DFT results

Crystal; Space group; System; Functional; Remark; Result
L12 Pt₃In; -; Ni_Pt defect, 1 of 24 replaced; HSE06; doubtful: it includes the strain energy of another functional's geometry; energy of substitution 0.57 eV
(1 0 1)-oriented Cu₂ZrF₈ surface; I422; d_slab = 4.7 Å; HISS; -; ionisation energy 10.14 eV
Cr₂GaSe₄; Fd3̄m; neutral Ga_Se defect, 28-site supercell, all Δμ = 0 relative to the elemental phases; SevenNet-l3i5 (machine-learned potential); -; E_form 1.77 eV
La6SbAs5; C2/m; -; vdW-DF2; doubtful: it includes the strain energy of another functional's geometry; E_form -1.47 eV atom⁻¹
Zr6CN; P-31c; B substituting for N, 1 in 4; HSE06; -; energy of substitution 3.40 eV
Ba2MgB2O6; R-3m; Se substituting for O, 1 in 24; PBEsol; -; energy of substitution 4.98 eV
ZrRhAs; F4̄3m; neutral Zr_Rh defect, 24-site supercell, all Δμ = 0 relative to the elemental phases; r2SCAN; doubtful: it includes the strain energy of another functional's geometry; E_form 6.11 eV
TaAu5; C2/m; (110) surface, 5.6 Å film; r²SCAN+D3(BJ)-ATM; -; WF 4.84 eV